Computed values

compound & symmetry & functional & E$_{form}$ [eV per atom] \\
\hline
Fe$_2$Pd$_6$Au intermetallic & C2/m, No. 12 & r2SCAN & -0.1 \\
Pt3CuB & C2/m & r2SCAN & -0.2 \\
Cr$_4$PuSe$_8$ (chromium plutonium selenide) & R$\bar{3}$m, No. 166 & r2SCAN & -1.0 \\
Ra$_2$ThS$_4$ (radium thorium sulfide) & Pbam, No. 55 & r2SCAN+rVV10 & -2.3 \\
C16H18Cu3N2O18P4 & P-1 & r2SCAN+rVV10 & -0.8 \\
C10H12CdN10O4S2 & P21/c & r2SCAN+rVV10 & -0.2 \\
LaCrGe$_3$ (lanthanum chromium germanide) & P6$_3$/mmc, No. 194 & r2SCAN & -0.5 \\
EuPa$_2$O$_6$ (europium protactinium oxide) & P$\bar{3}$m1, No. 164 & r2SCAN & -3.9 \\
BaMn$_6$O$_{12}$ (barium manganese oxide) & C2/m, No. 12 & r2SCAN+U & -2.1 \\
ErH2Cl & P-3m1 & r2SCAN+rVV10 & -1.5 \\
KLuMnS$_3$ (potassium lutetium manganese sulfide) & Cmcm, No. 63 & r2SCAN & -1.8 \\
LiIrCdH$_6$ (lithium iridium cadmium hydride) & F$\bar{4}$3m, No. 216 & r2SCAN & -0.3 \\
CsBBr$_4$ & Cmcm, No. 63 & r2SCAN+rVV10 & -1.1 \\
Ag$_2$ZnFeO$_4$ (silver zinc iron oxide) & P2/m, No. 10 & r2SCAN+U & -1.0 \\
Ag$_2$ZnAuCl$_6$ (silver zinc gold chloride) & P1, No. 1 & r2SCAN+rVV10 & -0.8 \\
AlRhIrO$_6$ (aluminum rhodium iridium oxide) & P$\bar{3}$1c, No. 163 & r2SCAN & -1.5 \\
Gd$_4$Si$_2$O$_7$S$_3$ & I4$_1$/amd, No. 141 & r2SCAN & -3.1 \\
Tl$_2$HgVCl$_6$ (thallium mercury vanadium chloride) & I4/m, No. 87 & r2SCAN+U+rVV10 & -1.2 \\
Ca$_5$YGa$_6$ intermetallic & Immm, No. 71 & r2SCAN & -0.5 \\
MgPd$_7$As$_2$ (magnesium palladium arsenide) & I4/mmm, No. 139 & r2SCAN & -0.5 \\
Cu$_4$Se$_3$Br & Pmn2$_1$, No. 31 & r2SCAN & -0.2 \\
La$_2$BiTe (lanthanum bismuth telluride) & I4$_1$/amd, No. 141 & r2SCAN+rVV10 & -1.6 \\
La$_2$Rh$_4$GaP$_3$ (lanthanum rhodium gallium phosphide) & P$\bar{4}$m2, No. 115 & r2SCAN & -1.1 \\
Rb2Li2ThSe4 & C2/m & r2SCAN+rVV10 & -1.7 \\
KGaSe3 & P1 & r2SCAN+rVV10 & -0.9 \\
Rb2Yb2BiP & P4mm & r2SCAN+rVV10 & -0.9 \\
ScNi$_2$Cu$_3$ intermetallic & P6/mmm, No. 191 & r2SCAN & -0.2 \\
Ba2CaGaTe5 & Cmc21 & r2SCAN+rVV10 & -1.4 \\
potassium ytterbium tungstate & C2/c, No. 15 & r2SCAN & -2.7 \\
Tl$_2$BaMnCl$_6$ (thallium barium manganese chloride) & P2$_1$/c, No. 14 & r2SCAN+U+rVV10 & -1.8 \\
Zr$_4$BiSbP$_2$ & P$\bar{6}$m2, No. 187 & r2SCAN & -1.2 \\
CaYAl$_6$ intermetallic & Pmm2, No. 25 & r2SCAN & -0.3 \\